Relaxed structures from a DFT study of interstitial Ti in Ge4Se3S (P-1)

They can include metastable forms and reference structures, such as a clean host or a free molecule. Learned potentials proposed many of the starting structures, and made any amorphous part.

A periodic cell (Ge32S8Se24Ti, charge +4), relaxed in r2SCAN+rVV10 with forces of up to 0.20 eV/Å left:
65
Lattice="-11.7588 0.0165 -0.0215 3.5389 -2.9523 -10.8487 -3.7098 -11.5476 0.0072" pbc="T T T"
Ge -9.58 -10.112 -10.35
Ge -0.436 -13.296 -10.314
Ge -6.964 -7.643 -9.589
Se -8.365 -13.806 -9.5
Ge -5.835 -13.404 -9.523
Ge -1.141 -7.62 -9.494
Ge -3.493 -10.521 -9.362
Ge -4.517 -4.842 -9.423
Ge 1.382 -4.798 -9.429
Se -9.488 -7.904 -9.284
Se -7.009 -5.112 -9.268
Se -2.599 -13.798 -9.215
Se -6.01 -10.896 -9.242
Se -0.166 -10.863 -9.178
Se -3.632 -7.981 -9.203
Se -1.15 -5.117 -9.178
Ti -9.999 -12.318 -8.505
S -9.866 -5.162 -7.07
S -8.884 -11.044 -6.954
Se -6.579 -8.004 -7.043
S -4.125 -5.075 -7.036
Se -7.531 -2.207 -7.007
Se -1.83 -2.196 -6.998
S -3.124 -10.868 -6.922
Se -0.651 -7.951 -6.926
Ge -6.44 -10.563 -6.775
Ge -7.481 -4.836 -6.786
Ge -9.832 -7.57 -6.685
Ge -4.082 -7.49 -6.738
Ge -1.743 -4.721 -6.707
Ge -3.002 -13.321 -6.623
Ge -0.764 -10.458 -6.391
Ge -5.287 -1.707 -5.679
Ge -1.815 -7.064 -4.604
Ge -4.217 -9.893 -4.428
Ge -11.274 -3.959 -4.166
Ge -10.185 -9.661 -4.125
Ge -7.872 -6.93 -4.102
Ge -9.038 -1.184 -4.129
S -1.866 -9.478 -3.967
Ge -5.376 -4.04 -3.976
Ge -3.059 -1.248 -4.002
Se -11.177 -6.51 -3.89
Se -4.257 -12.377 -3.833
S -7.821 -9.342 -3.763
S -8.895 -3.572 -3.808
Se -10.234 -12.221 -3.716
Se -5.348 -6.557 -3.736
S -3.003 -3.646 -3.675
Se -10.741 -9.359 -1.666
Se -4.888 -9.349 -1.662
Se -9.378 -0.715 -1.657
Ge -13.23 -9.746 -1.561
Se -2.496 -6.485 -1.628
Se -8.377 -6.441 -1.607
Se -11.803 -3.61 -1.638
Se -3.483 -0.705 -1.559
Se -5.931 -3.621 -1.542
Ge -7.436 -9.708 -1.388
Ge -10.848 -6.85 -1.392
Ge -8.491 -3.893 -1.415
Ge -2.558 -3.92 -1.296
Ge -0.086 -1.127 -1.322
Ge -4.992 -6.829 -1.216
Ge -5.928 -1.136 -1.115

A periodic cell (Ge32S8Se24Ti, charge +2, atomic moments summing to 1.5 μB), relaxed in r2SCAN+rVV10 with forces of up to 0.14 eV/Å left:
65
Lattice="-11.7588 0.0165 -0.0215 3.5389 -2.9523 -10.8487 -3.7098 -11.5476 0.0072" pbc="T T T"
Ge -4.84 -4.526 -10.486
Ge -11.878 -13.393 -9.632
Ge -5.942 -13.457 -9.527
Ge -3.457 -10.543 -9.512
Ge -1.051 -7.677 -9.518
Ge -6.863 -7.574 -9.494
Ge 1.359 -4.803 -9.481
Ge -9.267 -10.609 -9.425
Se -8.46 -13.874 -9.257
Se -2.596 -13.813 -9.268
Se -5.977 -10.905 -9.25
Se -0.059 -10.896 -9.218
Se -9.374 -8.05 -9.212
Se -3.553 -8.014 -9.233
Se -1.152 -5.151 -9.223
Se -6.943 -5.027 -9.197
Ti -5.635 -3.706 -7.245
S -3.011 -10.926 -7.129
S -8.769 -10.813 -6.966
Se -0.632 -8.02 -7.013
Se -6.458 -7.922 -7.014
S -3.887 -5.274 -7.006
S -10.07 -5.181 -7.047
Se -7.79 -2.155 -6.975
Se -1.821 -2.212 -7.04
Ge -3.014 -13.323 -6.788
Ge -0.644 -10.548 -6.76
Ge -6.355 -10.45 -6.75
Ge -3.943 -7.656 -6.705
Ge -9.889 -7.607 -6.723
Ge -1.571 -4.735 -6.689
Ge -7.99 -4.628 -6.159
Ge -8.736 -12.937 -6.038
Ge -8.92 -1.246 -4.608
Ge -10.213 -9.655 -4.171
Ge -5.29 -4.075 -4.176
Ge 0.388 -4.035 -4.174
Ge -4.358 -9.725 -4.118
Ge -2.018 -6.953 -4.137
Ge -7.846 -6.947 -4.132
Ge -3.05 -1.213 -4.097
Se -10.17 -12.268 -3.95
S -8.899 -3.632 -3.975
Se -4.298 -12.3 -3.875
S -1.979 -9.365 -3.795
S -7.828 -9.335 -3.799
Se -5.333 -6.566 -3.818
Se -11.252 -6.536 -3.844
S -2.961 -3.592 -3.79
Se -9.473 -0.653 -1.853
Se -10.763 -9.376 -1.675
Se -11.753 -3.607 -1.678
Se -5.9 -3.616 -1.715
Se -3.531 -0.694 -1.657
Se -4.87 -9.382 -1.598
Se -8.306 -6.476 -1.647
Se -2.411 -6.49 -1.618
Ge -13.288 -9.67 -1.459
Ge -8.388 -3.97 -1.493
Ge -7.399 -9.677 -1.399
Ge -2.502 -3.975 -1.36
Ge -5.991 -1.128 -1.376
Ge -0.175 -1.102 -1.368
Ge -10.83 -6.84 -1.33
Ge -4.909 -6.84 -1.272

A periodic cell (Ge32S8Se24Ti, atomic moments summing to 1.5 μB), relaxed in r2SCAN+rVV10 with forces of up to 0.12 eV/Å left:
65
Lattice="-11.7588 0.0165 -0.0215 3.5389 -2.9523 -10.8487 -3.7098 -11.5476 0.0072" pbc="T T T"
Ge -4.88 -4.483 -10.484
Ge -5.997 -13.482 -9.531
Ge -11.773 -13.283 -9.481
Ge -9.307 -10.547 -9.481
Ge -3.475 -10.481 -9.513
Ge -1.12 -7.587 -9.543
Ge -6.932 -7.529 -9.531
Ge 1.406 -4.77 -9.36
Se -5.99 -10.884 -9.306
Se -0.098 -10.772 -9.262
Se -9.437 -7.992 -9.285
Se -8.495 -13.897 -9.183
Se -2.52 -13.781 -9.224
Se -3.615 -7.955 -9.215
Se -1.157 -5.078 -9.16
Se -7.009 -4.999 -9.23
S -3.022 -10.863 -7.128
S -8.775 -10.833 -7.057
Ti -5.971 -3.824 -7.098
Se -6.556 -7.895 -7.038
Se -0.729 -7.946 -7.044
S -10.029 -5.199 -6.957
S -3.996 -5.195 -6.976
Se -1.828 -2.158 -7.037
Se -7.674 -1.922 -6.956
Ge -3.016 -13.253 -6.773
Ge -0.639 -10.468 -6.785
Ge -6.403 -10.441 -6.821
Ge -9.974 -7.598 -6.792
Ge -4.036 -7.567 -6.654
Ge -1.677 -4.685 -6.652
Ge -8.709 -12.973 -5.996
Ge -7.958 -5.012 -5.776
Ge -12.643 -12.77 -4.702
Ge -5.255 -4.157 -4.257
Ge -9.821 -9.634 -4.236
Ge -8.093 -7.051 -4.216
Ge 0.275 -3.991 -4.22
Ge -4.337 -9.676 -4.12
Ge -2.08 -6.931 -4.128
Ge -6.92 -12.408 -3.984
S -8.988 -3.575 -4.024
Se -10.189 -12.267 -3.938
Se -4.371 -12.222 -3.903
Se -11.331 -6.469 -3.855
S -7.459 -9.976 -3.845
S -1.929 -9.345 -3.825
Se -5.513 -6.629 -3.846
S -3.009 -3.703 -3.84
Se -9.487 -0.631 -1.859
Se -10.62 -9.344 -1.752
Se -8.426 -6.363 -1.753
Se -5.981 -3.636 -1.809
Se -11.845 -3.566 -1.726
Se -4.773 -9.428 -1.576
Se -2.506 -6.537 -1.625
Ge -8.493 -3.875 -1.59
Ge -13.174 -9.639 -1.511
Ge -2.627 -3.986 -1.488
Se -3.513 -0.878 -1.452
Ge -7.295 -9.858 -1.439
Ge -6.026 -1.162 -1.39
Ge -0.231 -1.048 -1.408
Ge -5 -6.895 -1.312
Ge -10.874 -6.837 -1.348

A periodic cell (Ge32S8Se24Ti, atomic moments summing to 2.7 μB), relaxed in r2SCAN+rVV10 with forces of up to 0.11 eV/Å left:
65
Lattice="-11.7588 0.0165 -0.0215 3.5389 -2.9523 -10.8487 -3.7098 -11.5476 0.0072" pbc="T T T"
Ge -4.879 -4.502 -10.468
Ge -6.003 -13.464 -9.525
Ge -11.895 -13.315 -9.542
Ge -9.325 -10.578 -9.471
Ge -3.497 -10.518 -9.514
Ge -1.09 -7.612 -9.524
Ge -6.913 -7.533 -9.533
Ge 1.361 -4.777 -9.426
Se -2.623 -13.792 -9.271
Se -6.013 -10.888 -9.271
Se -0.12 -10.803 -9.268
Se -7.021 -5.008 -9.25
Se -8.512 -13.856 -9.248
Se -9.414 -8.013 -9.246
Se -3.588 -7.985 -9.22
Se -1.178 -5.1 -9.164
Ti -5.816 -3.708 -7.203
S -3.037 -10.894 -7.131
S -8.82 -10.851 -7.041
Se -0.689 -7.978 -7.018
Se -6.52 -7.908 -7.032
S -9.995 -5.191 -7.001
S -3.976 -5.214 -6.966
Se -1.869 -2.18 -7.027
Se -7.803 -2.02 -7.014
Ge -3.033 -13.298 -6.797
Ge -6.442 -10.451 -6.764
Ge -0.655 -10.524 -6.785
Ge -9.932 -7.6 -6.747
Ge -3.996 -7.596 -6.691
Ge -1.662 -4.708 -6.65
Ge -8.718 -12.984 -6.017
Ge -7.915 -4.855 -5.932
Ge -12.652 -12.802 -4.773
Ge -10.179 -9.74 -4.211
Ge -7.848 -7.012 -4.21
Ge -5.28 -4.043 -4.199
Ge 0.361 -4.006 -4.216
Ge -4.379 -9.712 -4.136
Ge -2.034 -6.938 -4.143
Ge -3.071 -1.119 -4.059
S -8.913 -3.619 -4.014
Se -10.194 -12.307 -3.945
Se -4.249 -12.263 -3.874
Se -11.27 -6.502 -3.866
S -7.796 -9.544 -3.839
S -1.999 -9.34 -3.794
Se -5.344 -6.566 -3.842
S -2.948 -3.566 -3.803
Se -9.468 -0.656 -1.849
Se -10.764 -9.391 -1.702
Se -8.344 -6.467 -1.71
Se -11.757 -3.588 -1.699
Se -5.917 -3.62 -1.683
Se -4.898 -9.384 -1.618
Se -2.469 -6.459 -1.636
Ge -8.399 -3.962 -1.515
Se -3.556 -0.735 -1.545
Ge -13.293 -9.675 -1.448
Ge -7.43 -9.725 -1.444
Ge -10.847 -6.859 -1.359
Ge -2.52 -3.928 -1.404
Ge -6.022 -1.129 -1.352
Ge -0.173 -1.077 -1.361
Ge -4.973 -6.847 -1.3

A periodic cell (Ge32S8Se24Ti, charge -2), relaxed in r2SCAN+rVV10 with forces of up to 0.22 eV/Å left:
65
Lattice="-11.7588 0.0165 -0.0215 3.5389 -2.9523 -10.8487 -3.7098 -11.5476 0.0072" pbc="T T T"
Ge -4.766 -4.531 -10.32
Ge -11.754 -13.299 -9.56
Ge -5.992 -13.47 -9.505
Ge -9.337 -10.561 -9.467
Ge -3.477 -10.503 -9.486
Ge -1.113 -7.62 -9.512
Ge -6.949 -7.476 -9.529
Ge 1.413 -4.78 -9.409
Se -2.545 -13.791 -9.302
Se -5.995 -10.881 -9.264
Se -0.119 -10.766 -9.303
Se -9.439 -7.99 -9.269
Se -3.61 -7.977 -9.161
Se -1.149 -5.097 -9.192
Se -6.972 -4.936 -9.188
Se -8.5 -13.873 -9.139
S -8.823 -10.883 -7.062
S -2.972 -10.939 -7.122
Se -7.778 -1.925 -7.097
Se -0.703 -7.979 -7.022
Se -6.596 -7.865 -7.022
S -9.952 -5.195 -6.99
S -4.054 -5.133 -6.967
Ti -5.94 -3.628 -7.02
Se -1.796 -2.162 -7.039
Ge -2.917 -13.356 -6.815
Ge -12.333 -10.551 -6.795
Ge -6.491 -10.432 -6.782
Ge -9.954 -7.597 -6.752
Ge -1.694 -4.68 -6.668
Ge -4.084 -7.554 -6.588
Ge -8.592 -12.984 -5.811
Ge -7.887 -4.871 -5.801
Ge -12.99 -12.613 -4.374
Ge -8.006 -6.957 -4.31
Ge -5.185 -4.178 -4.314
Ge -6.772 -12.089 -4.23
Ge -4.261 -9.88 -4.208
Ge -10.092 -9.765 -4.206
Ge 0.187 -3.951 -4.178
Ge -2.079 -6.956 -4.132
S -9.113 -3.485 -3.974
Se -3.892 -12.405 -3.926
Se -10.253 -12.309 -3.942
S -7.706 -9.856 -3.887
Se -5.45 -6.672 -3.897
Se -11.343 -6.469 -3.875
S -2.96 -3.7 -3.879
S -1.899 -9.361 -3.802
Se -5.987 -3.656 -1.861
Se -8.412 -6.346 -1.779
Se -4.85 -9.502 -1.677
Se -10.682 -9.348 -1.69
Se -11.881 -3.617 -1.653
Se -9.369 -0.637 -1.696
Se -2.525 -6.547 -1.629
Ge -8.494 -3.856 -1.588
Se -3.506 -0.873 -1.637
Ge -7.37 -9.881 -1.469
Ge -2.676 -3.975 -1.514
Ge -5.988 -1.159 -1.465
Ge -13.217 -9.622 -1.44
Ge -5.017 -6.978 -1.351
Ge -10.864 -6.809 -1.378
Ge -0.162 -1.08 -1.405

A periodic cell (Ge32S8Se24Ti, charge -2, atomic moments summing to 1.4 μB), relaxed in r2SCAN+rVV10 with forces of up to 0.15 eV/Å left:
65
Lattice="-11.7588 0.0165 -0.0215 3.5389 -2.9523 -10.8487 -3.7098 -11.5476 0.0072" pbc="T T T"
Ge -4.777 -4.548 -10.227
Ge -5.993 -13.49 -9.485
Ge -11.813 -13.334 -9.545
Ge -3.45 -10.573 -9.482
Ge -1.067 -7.646 -9.518
Ge -6.943 -7.471 -9.527
Se -2.609 -13.807 -9.359
Ge -9.345 -10.569 -9.43
Ge 1.41 -4.79 -9.392
Se -5.986 -10.896 -9.269
Se -0.119 -10.784 -9.319
Se -9.434 -7.991 -9.25
Se -3.571 -8.046 -9.234
Se -1.138 -5.116 -9.223
Se -8.488 -13.865 -9.126
Se -6.997 -4.962 -9.147
Se -11.57 -13.461 -7.114
S -2.961 -10.965 -7.131
S -3.994 -5.216 -7.123
S -8.833 -10.865 -7.022
Se -0.705 -8 -7.035
Se -6.556 -7.882 -7.041
S -9.991 -5.141 -6.977
Se -1.815 -2.205 -7.029
Ge -2.921 -13.387 -6.866
Ti -5.881 -3.572 -6.906
Ge -12.301 -10.625 -6.806
Ge -6.5 -10.424 -6.813
Ge -9.977 -7.549 -6.75
Ge -4.026 -7.568 -6.696
Ge -1.692 -4.737 -6.693
Ge -8.651 -12.942 -5.681
Ge -7.939 -4.772 -5.731
Ge -13.018 -12.579 -4.356
Ge -6.773 -11.928 -4.258
Ge -8.084 -6.912 -4.296
Ge -5.132 -4.194 -4.331
Ge -4.249 -9.933 -4.218
Ge -10.132 -9.664 -4.171
Ge 0.189 -3.955 -4.169
Ge -2.087 -6.96 -4.138
S -9.1 -3.46 -3.965
Se -3.894 -12.446 -3.9
Se -10.298 -12.209 -3.893
S -7.74 -9.783 -3.873
Se -5.481 -6.667 -3.903
Se -11.342 -6.459 -3.869
S -2.907 -3.772 -3.876
S -1.887 -9.377 -3.794
Se -5.942 -3.641 -1.919
Se -8.42 -6.326 -1.79
Se -4.847 -9.514 -1.708
Se -10.701 -9.316 -1.663
Se -11.838 -3.625 -1.653
Se -3.482 -0.876 -1.725
Se -9.378 -0.632 -1.668
Se -2.514 -6.583 -1.63
Ge -8.454 -3.841 -1.598
Ge -7.356 -9.892 -1.464
Ge -2.637 -4.009 -1.524
Ge -5.959 -1.152 -1.463
Ge -13.242 -9.612 -1.429
Ge -5.017 -6.982 -1.383
Ge -10.882 -6.78 -1.367
Ge -0.157 -1.084 -1.375

A periodic cell (Ge32S8Se24Ti, charge -2, atomic moments summing to 2.6 μB), relaxed in r2SCAN+rVV10 with forces of up to 0.11 eV/Å left:
65
Lattice="-11.7588 0.0165 -0.0215 3.5389 -2.9523 -10.8487 -3.7098 -11.5476 0.0072" pbc="T T T"
Ge -4.648 -4.693 -9.871
Ge -1.078 -7.642 -9.601
Ge -6.002 -13.492 -9.506
Ge -11.774 -13.322 -9.477
Ge -3.435 -10.611 -9.505
Ge -9.317 -10.527 -9.481
Ge -6.954 -7.503 -9.532
Ge 1.437 -4.757 -9.385
Se -2.564 -13.779 -9.301
Se -5.976 -10.912 -9.314
Se -0.091 -10.771 -9.299
Se -3.577 -8.08 -9.297
Se -9.455 -7.958 -9.288
Se -1.11 -5.115 -9.238
Se -8.496 -13.863 -9.134
Se -7.014 -5.005 -9.129
S -4.003 -5.235 -7.336
S -2.956 -10.94 -7.129
S -8.802 -10.832 -7.064
Se -0.729 -7.974 -7.08
Se -6.546 -7.943 -7.056
S -10.055 -5.122 -6.967
Se -1.817 -2.211 -7.041
Se -7.855 -1.938 -7.013
Ti -5.934 -3.707 -6.909
Ge -2.932 -13.365 -6.79
Ge -12.322 -10.537 -6.808
Ge -6.425 -10.484 -6.826
Ge -4.013 -7.591 -6.781
Ge -10.01 -7.525 -6.792
Ge -1.698 -4.738 -6.744
Ge -8.812 -12.955 -5.897
Ge -8.007 -4.866 -5.683
Ge -12.757 -12.627 -4.413
Ge -9.789 -9.525 -4.252
Ge -5.265 -4.108 -4.321
Ge -4.303 -9.694 -4.176
Ge -8.151 -6.993 -4.224
Ge -2.1 -6.914 -4.154
Ge 0.209 -3.931 -4.195
Ge -6.901 -12.403 -4.052
Se -10.242 -12.193 -3.901
Se -4.293 -12.233 -3.923
S -7.444 -9.986 -3.897
S -1.912 -9.336 -3.852
Se -5.53 -6.604 -3.913
Se -11.351 -6.433 -3.871
S -2.962 -3.764 -3.912
S -9.055 -3.501 -3.924
Se -10.618 -9.306 -1.761
Se -8.431 -6.349 -1.763
Se -5.994 -3.604 -1.755
Se -9.423 -0.667 -1.797
Se -11.873 -3.557 -1.702
Se -4.775 -9.42 -1.646
Se -2.525 -6.552 -1.636
Ge -2.662 -3.987 -1.558
Ge -7.288 -9.857 -1.493
Ge -13.166 -9.676 -1.524
Ge -8.475 -3.845 -1.464
Se -3.52 -0.879 -1.506
Ge -5.029 -6.897 -1.39
Ge -10.881 -6.81 -1.36
Ge -0.173 -1.025 -1.411
Ge -6.035 -1.149 -1.302

A periodic cell (Ge32S8Se24Ti, charge -1, atomic moments summing to 0.8 μB), relaxed in r2SCAN+rVV10 with forces of up to 0.12 eV/Å left:
65
Lattice="-11.7588 0.0165 -0.0215 3.5389 -2.9523 -10.8487 -3.7098 -11.5476 0.0072" pbc="T T T"
Ge -4.764 -4.541 -10.272
Ge -11.76 -13.332 -9.594
Ge -5.969 -13.476 -9.498
Ge -3.46 -10.517 -9.505
Ge -1.068 -7.63 -9.528
Ge -6.923 -7.472 -9.498
Ge -9.323 -10.575 -9.447
Ge 1.439 -4.77 -9.396
Se -2.547 -13.792 -9.315
Se -5.983 -10.876 -9.27
Se -0.099 -10.799 -9.322
Se -9.424 -8.006 -9.256
Se -3.576 -8.001 -9.248
Se -1.115 -5.104 -9.226
Se -8.448 -13.876 -9.131
Se -6.975 -4.957 -9.13
S -2.972 -10.916 -7.139
S -3.995 -5.193 -7.142
Se -7.798 -1.986 -7.137
S -8.815 -10.892 -7.012
Se -0.69 -7.98 -7.035
Se -6.546 -7.887 -7.024
S -9.992 -5.164 -6.965
Se -1.788 -2.184 -7.033
Ti -5.954 -3.58 -6.905
Ge -2.947 -13.319 -6.85
Ge -12.324 -10.545 -6.832
Ge -6.476 -10.433 -6.806
Ge -9.946 -7.578 -6.76
Ge -4.008 -7.544 -6.689
Ge -1.681 -4.721 -6.719
Ge -8.662 -12.939 -5.675
Ge -7.978 -4.8 -5.704
Ge -13.083 -12.603 -4.41
Ge -8.079 -6.936 -4.269
Ge -5.2 -4.208 -4.304
Ge -6.771 -11.961 -4.226
Ge -4.205 -9.915 -4.204
Ge -10.128 -9.69 -4.185
Ge 0.184 -4.003 -4.17
Ge -2.078 -6.995 -4.142
S -9.142 -3.465 -3.969
Se -3.902 -12.434 -3.888
Se -10.331 -12.228 -3.905
S -7.726 -9.812 -3.888
Se -5.496 -6.66 -3.9
Se -11.343 -6.492 -3.857
S -2.995 -3.735 -3.871
S -1.864 -9.391 -3.774
Se -5.993 -3.642 -1.929
Se -8.419 -6.331 -1.774
Se -4.838 -9.508 -1.716
Se -10.674 -9.335 -1.665
Se -2.522 -6.566 -1.65
Se -11.873 -3.635 -1.669
Se -3.498 -0.868 -1.7
Se -9.383 -0.634 -1.669
Ge -8.504 -3.851 -1.572
Ge -7.358 -9.877 -1.484
Ge -2.678 -3.997 -1.52
Ge -5.976 -1.146 -1.469
Ge -13.198 -9.629 -1.397
Ge -5.013 -6.979 -1.369
Ge -10.876 -6.808 -1.353
Ge -0.156 -1.1 -1.364

A periodic cell (Ge32S8Se24Ti, charge -1, atomic moments summing to 2.1 μB), relaxed in r2SCAN+rVV10 with forces of up to 0.12 eV/Å left:
65
Lattice="-11.7588 0.0165 -0.0215 3.5389 -2.9523 -10.8487 -3.7098 -11.5476 0.0072" pbc="T T T"
Ge -4.909 -4.485 -10.452
Ge -6.02 -13.483 -9.52
Ge -11.869 -13.284 -9.498
Ge -9.312 -10.554 -9.466
Ge -3.479 -10.51 -9.52
Ge -1.118 -7.584 -9.548
Ge -6.935 -7.495 -9.529
Ge 1.381 -4.761 -9.363
Se -2.611 -13.768 -9.258
Se -6.002 -10.885 -9.319
Se -0.111 -10.764 -9.273
Se -9.435 -7.988 -9.27
Se -8.526 -13.861 -9.203
Se -3.61 -7.984 -9.229
Se -7.036 -4.98 -9.206
Se -1.18 -5.079 -9.139
S -8.785 -10.87 -7.052
S -3.02 -10.876 -7.136
Ti -5.88 -3.709 -7.084
Se -6.556 -7.909 -7.035
Se -0.724 -7.946 -7.044
S -10.005 -5.161 -6.96
S -4.001 -5.219 -6.977
Se -1.878 -2.166 -7.025
Se -7.79 -1.948 -7.008
Ge -3.036 -13.28 -6.789
Ge -6.417 -10.458 -6.822
Ge -0.633 -10.487 -6.794
Ge -9.972 -7.556 -6.778
Ge -4.028 -7.591 -6.683
Ge -1.694 -4.695 -6.623
Ge -8.666 -13.003 -5.938
Ge -7.913 -4.946 -5.768
Ge -12.64 -12.776 -4.804
Ge -9.826 -9.666 -4.262
Ge -8.065 -7.042 -4.257
Ge -5.187 -4.13 -4.226
Ge 0.267 -3.973 -4.209
Ge -4.338 -9.682 -4.129
Ge -2.09 -6.916 -4.114
Ge -6.903 -12.422 -3.979
Se -10.194 -12.283 -3.952
S -8.97 -3.57 -4.025
Se -4.331 -12.229 -3.896
S -7.465 -10.002 -3.863
Se -5.484 -6.638 -3.854
Se -11.337 -6.458 -3.862
S -1.938 -9.334 -3.819
S -2.899 -3.729 -3.827
Se -10.63 -9.346 -1.769
Se -8.412 -6.368 -1.776
Se -9.483 -0.639 -1.844
Se -11.8 -3.573 -1.696
Se -5.953 -3.627 -1.748
Se -4.793 -9.428 -1.589
Se -2.5 -6.548 -1.601
Ge -8.461 -3.875 -1.581
Ge -7.318 -9.854 -1.455
Ge -13.183 -9.649 -1.502
Ge -2.577 -3.992 -1.479
Ge -10.86 -6.838 -1.361
Ge -6.035 -1.151 -1.367
Ge -0.21 -1.051 -1.394
Se -3.533 -0.869 -1.422
Ge -5.008 -6.892 -1.332

A periodic cell (Ge32S8Se24Ti, charge +1, atomic moments summing to 0.8 μB), relaxed in r2SCAN+rVV10 with forces of up to 0.12 eV/Å left:
65
Lattice="-11.7588 0.0165 -0.0215 3.5389 -2.9523 -10.8487 -3.7098 -11.5476 0.0072" pbc="T T T"
Ge -4.921 -4.495 -10.483
Ge -6.005 -13.477 -9.52
Ge -11.811 -13.285 -9.516
Ge -3.479 -10.492 -9.54
Ge -1.107 -7.586 -9.542
Ge -6.929 -7.542 -9.515
Ge -9.308 -10.57 -9.44
Ge 1.408 -4.767 -9.36
Se -6 -10.883 -9.299
Se -0.099 -10.781 -9.257
Se -9.43 -8.019 -9.258
Se -8.517 -13.902 -9.173
Se -2.542 -13.776 -9.232
Se -3.612 -7.964 -9.249
Se -1.152 -5.069 -9.163
Se -7.014 -5.003 -9.172
S -3.039 -10.856 -7.145
Ti -5.864 -3.808 -7.116
S -8.754 -10.835 -6.979
Se -6.534 -7.915 -7.032
Se -0.728 -7.942 -7.037
S -10.017 -5.179 -6.963
S -3.975 -5.218 -7.016
Se -1.837 -2.152 -7.035
Se -7.67 -1.959 -6.974
Ge -3.031 -13.243 -6.784
Ge -6.36 -10.452 -6.805
Ge -0.663 -10.467 -6.787
Ge -9.976 -7.583 -6.768
Ge -4.01 -7.607 -6.709
Ge -1.651 -4.674 -6.643
Ge -8.769 -12.956 -5.979
Ge -7.946 -4.985 -5.792
Ge -12.623 -12.769 -4.76
Ge -9.842 -9.628 -4.22
Ge -8.052 -7.047 -4.238
Ge -5.257 -4.151 -4.217
Ge 0.299 -3.994 -4.209
Ge -4.341 -9.664 -4.115
Ge -2.078 -6.93 -4.125
Ge -6.928 -12.369 -3.999
S -8.96 -3.579 -4.035
Se -10.205 -12.253 -3.944
Se -4.415 -12.222 -3.903
Se -11.324 -6.473 -3.856
S -3.022 -3.659 -3.853
S -7.47 -9.937 -3.818
S -1.934 -9.349 -3.822
Se -5.491 -6.624 -3.849
Se -9.518 -0.633 -1.864
Se -8.414 -6.386 -1.758
Se -5.98 -3.647 -1.793
Se -10.632 -9.356 -1.741
Se -11.842 -3.571 -1.721
Se -4.78 -9.424 -1.576
Se -2.497 -6.525 -1.626
Ge -8.498 -3.903 -1.596
Ge -13.188 -9.642 -1.509
Ge -2.623 -3.978 -1.496
Se -3.528 -0.877 -1.506
Ge -7.302 -9.843 -1.411
Ge -10.869 -6.847 -1.35
Ge -6.034 -1.173 -1.392
Ge -0.243 -1.055 -1.398
Ge -4.994 -6.884 -1.319

A periodic cell (Ge32S8Se24Ti, charge +1, atomic moments summing to 2.1 μB), relaxed in r2SCAN+rVV10 with forces of up to 0.13 eV/Å left:
65
Lattice="-11.7588 0.0165 -0.0215 3.5389 -2.9523 -10.8487 -3.7098 -11.5476 0.0072" pbc="T T T"
Ge -4.813 -4.53 -10.442
Ge -11.88 -13.4 -9.609
Ge -5.962 -13.457 -9.521
Ge -9.284 -10.596 -9.46
Ge -3.457 -10.543 -9.495
Ge -1.059 -7.674 -9.522
Ge -6.875 -7.571 -9.507
Ge 1.343 -4.789 -9.501
Se -8.482 -13.856 -9.259
Se -2.613 -13.805 -9.273
Se -5.976 -10.902 -9.245
Se -0.072 -10.893 -9.232
Se -9.386 -8.027 -9.239
Se -3.56 -8.013 -9.218
Se -1.16 -5.148 -9.215
Se -6.956 -5.035 -9.22
Ti -5.678 -3.695 -7.237
S -2.999 -10.933 -7.113
S -10.068 -5.185 -7.054
S -8.792 -10.85 -7.019
Se -0.628 -8.02 -7.018
Se -6.475 -7.913 -7.017
S -3.904 -5.242 -7.002
Se -1.838 -2.205 -7.031
Se -7.813 -2.136 -6.989
Ge -3.013 -13.334 -6.776
Ge -0.625 -10.556 -6.76
Ge -6.403 -10.448 -6.748
Ge -9.882 -7.611 -6.742
Ge -3.963 -7.635 -6.685
Ge -1.596 -4.729 -6.68
Ge -8.001 -4.61 -6.166
Ge -8.65 -12.967 -6.024
Ge -8.952 -1.228 -4.577
Ge -10.203 -9.688 -4.183
Ge -5.281 -4.071 -4.192
Ge 0.381 -4.028 -4.18
Ge -4.344 -9.737 -4.134
Ge -7.833 -6.952 -4.136
Ge -2.016 -6.954 -4.145
Ge -3.013 -1.193 -4.078
Se -10.162 -12.29 -3.957
S -8.913 -3.625 -3.97
Se -4.216 -12.303 -3.868
Se -11.255 -6.539 -3.858
S -7.822 -9.352 -3.806
S -1.967 -9.358 -3.798
Se -5.318 -6.575 -3.826
S -2.945 -3.601 -3.791
Se -9.447 -0.667 -1.826
Se -10.762 -9.378 -1.679
Se -11.752 -3.608 -1.675
Se -5.899 -3.616 -1.708
Se -4.869 -9.383 -1.615
Se -8.297 -6.48 -1.645
Se -2.412 -6.493 -1.621
Se -3.522 -0.699 -1.602
Ge -13.287 -9.675 -1.452
Ge -8.378 -3.967 -1.48
Ge -7.393 -9.687 -1.395
Ge -2.503 -3.976 -1.369
Ge -5.988 -1.12 -1.378
Ge -0.157 -1.101 -1.357
Ge -10.824 -6.844 -1.344
Ge -4.91 -6.849 -1.275
